Calculated properties

We ran HSE06 on Zr substituting for Ti (site 2 of 3) in Ti3WAl2C2 (P3m1) (1 in 12) and found that its substitution energy is 0.48 eV.